1. α-cristobalite SiO2(101) with a single-silanol surface concentration of 4.9 × 10¹⁴ cm⁻², reaction O-H* + SiMe3(NHSiMe3) + H2O → O-SiMe3* + SiMe3(NH2) + H2O (first ligand exchange), calculated in a cell of 1.63 square nanometers: HSE06-D3(BJ)//r2SCAN+rVV10 (remark: not checked against measurements) co-adsorption energy, both molecules, before reaction (negative = bound) -1.62 eV, reaction energy with reactants and products at infinite separation -0.79 eV, ΔE from infinitely separated reactants to infinitely separated products for the best of the sites tested -0.88 eV, energy of reaction with all products still adsorbed, relative to the isolated reactants -2.39 eV, ΔE_des of both gas products 1.59 eV